Simulation summary

With MACE-MPA-0 (machine-learned potential), we obtain for hexagonal Hf2GaP [P63/mmc, hexagonal] a G_Hill of 64.46 GPa, an E_VRH of 163.0 GPa, an elastic stiffness constant C11 of 178.7 GPa, an elastic stiffness constant C12 of 70.87 GPa, an elastic stiffness constant C13 of 92.65 GPa and an elastic stiffness constant C33 of 170.3 GPa.

With DFT-r2SCAN, we obtain for tetragonal ordered Zr0.5Hf0.5NiGe2 [P4mm, tetragonal] a ΔH_f of -0.6 eV per atom.

With HISS, we obtain for rhombohedral Ba3Mg3Sb2AsH3 [R3, rhombohedral] a calculated energy band gap of 2.6 eV.

Calculations on monoclinic Ba4PIBr4 [Cm, monoclinic] with DFT (LDA) yield an effective mass of electrons of 0.45 m_0.

Calculations on Co4Ti3Ni [Im-3m] with DFT-PBEsol yield an elastic stiffness constant C44 of 108.0 GPa, a largest on-site spin moment of 0.269 μB and a ν (Hill average) of 0.376.

Calculations on tetragonal NaAlS2 [I-42d, tetragonal] with DFT-r2SCAN yield a volume of 23 A^3/atom.

Calculations on CaHfF6 [Fm-3m] with DFT-HSE06 yield a calculated energy band gap of 9.5 eV.

Calculations on trigonal CsInW2O8 [P-3m1, trigonal] (-3% biaxial strain in the (10-10) plane, other dimensions held) with DFT-r2SCAN yield an E_strain of 8.357 meV per atom and a direction-averaged in-plane stress σ_ip (positive for tension) of -2.355 GPa.

With MS0, we obtain for trigonal Ti6N [P-31m, trigonal] a density of states N(E) averaged over approximately E_F ± 0.2 eV of 0.671 states/eV per atom.

With SOGGA11, we obtain for tetragonal Ta2RhCo [P4/mmm, tetragonal] a density of states N(E) averaged over approximately E_F ± 0.2 eV of 0.943 states/eV per atom, a free-carrier plasma energy averaged over all directions of 5.980 eV, a ħω_p,ab of 6.259 eV, a Drude plasma energy ħω_p along the c axis of 5.377 eV, a direction-averaged ρλ of 7.190 10⁻¹⁶ Ω m² and a resistivity–mean free path product in the basal plane of 6.699 10⁻¹⁶ Ω m².

Calculations on cubic La2InSi [Fm-3m, cubic] with rMS-RPBEl yield a volume of 28 A^3/atom.

With sX-LDA, we obtain for L12 Pt3Pb [Pm-3m, cubic] a calculated energy band gap of 0.0 eV.